First-principles data

## rhombohedral LiIr2Al4 (R-3m)
r²SCAN, for the best-conducting or the mean polarisation results
remark: above a zero of ε1 at 4.72 eV that is too damped to count
energy of the lowest plasmon for the best-conducting or the mean polarisation: 20.00 eV

## monoclinic Ho3AsSeS (C2/m)
r²SCAN+rVV10, for the best-conducting or the mean polarisation results
energy of the lowest plasmon for the best-conducting or the mean polarisation: 2.11 eV